Simulation summary

| compound | symmetry | system | theory | result |
|---|---|---|---|---|
| Al4PAs2Sb | P-42m | - | LDA | lowest optical-branch frequency at the BZ center (negative for an imaginary mode) 81.70 cm^-1 |
| Al2B2PAs3 | Cm | - | r2SCAN | calculated Eg 0.7 eV |
| SrCaZnN2 | I4mm | - | HSE06 | cell length a 3.732 angstrom; cell parameter along the c axis 12.73 angstrom; density ρ 4.141 g/cm^3; average nearest-neighbor distance 2.085 angstrom |
| CdRhF6 | R-3 | - | LDA | calculated Eg 0.0 eV |
| ScAlN2 | P3m1 | uniaxially strained by -2.25% along [11-20] | r2SCAN | mean transverse normal strain 0.751 % |
| Nb2Pt3 | I4/mmm | - | HSE06 | V/N 16 Å³/atom |
| antiperovskite Sr3PbO | Pm-3m | -2% biaxial strain in the (110) plane | r2SCAN+rVV10 | strain energy 7.912 meV/atom; half-trace of the in-plane stress tensor (compression negative) -2.453 GPa |
| pyrite-type CoTe2 | - | - | vdW-DF-cx | density of states within about 0.4 eV of the Fermi energy 0.713 states/eV per atom |
| BaO | P4_2/mnm | - | PBEsol | V/N 26 Å³/atom |
| Mg2Zr2Al | I4/mmm | - | PBEsol | V/N 21 Å³/atom |
| TiAl2Si2 | P-3m1 | - | HSE06 | density of states within about 0.2 eV of the Fermi energy 0.193 states/eV per atom |
| Al3N2Sb | P3m1 | - | r2SCAN | density ρ 4.061 g/cm^3; average nearest-neighbor distance 2.035 angstrom; cell length a 3.099 angstrom; cell parameter along the c axis 22.69 angstrom; ⟨dNN⟩ (Sb site, 4-fold coordination) 3.009 angstrom |
| GaAl3PAs3 | Cm | - | PBEsol | lowest optical-branch frequency at the BZ center (negative for an imaginary mode) 66.74 cm^-1 |
| RbY2TlS4 | P-6m2 | - | PET-OMAD-S (machine-learned potential) | K0 47 GPa |
| Ag3Sc2InSe6 | C2/m | - | PBEsol | mh* (harmonic average over directions) 0.390 m_e; max. Γ phonon freq. (computed cell) 281.1 cm^-1; AgScSe2–AgInSe2 mixing energy (R-3m endmembers as reference) 19.59 meV/atom |
| CaTiPt2Ge | I-4m2 | - | PBEsol | K0 127 GPa |
| LuAuTe2 | R-3m | at the lattice parameters of ScAuTe2 | r2SCAN0 | calculated direct gap Eg,dir 2.694 eV |
| CaRhP | P6_3/mmc | - | HSE06 | calculated Eg 0.0 eV |
| Zr3V3N4 | R32 | - | PBEsol | density of states within about 0.2 eV of the Fermi energy 0.586 states/eV per atom; Voigt–Reuss–Hill shear modulus 115.1 GPa; Hill Young's modulus EH 298.4 GPa; elastic stiffness coefficient c11 406.0 GPa; elastic stiffness coefficient c12 129.4 GPa; elastic stiffness coefficient c13 184.1 GPa |
| CsScSe2 | C2/c | - | r2SCAN+D3(BJ)-ATM | mean high-frequency relative permittivity 3.685; directionally averaged long-wavelength refractive index 1.920 |
| InAlNSb | P3m1 | - | PBEsol | V/N 21 Å³/atom |
| Ge3C | R-3m | - | mTASK | density of states within about 0.2 eV of the Fermi energy 0.042 states/eV per atom |
| CSe2 | Cmce | - | HSE06+D3 | cell parameter along the c axis 9.485 angstrom; density ρ 2.844 g/cm^3; average nearest-neighbor distance 1.688 angstrom; shortest C nearest-neighbour distance 1.688 angstrom; d_max from C to its first coordination shell 1.688 angstrom |
| In2Ga3P3O3 | Pmm2 | - | PBEsol | V/N 20 Å³/atom |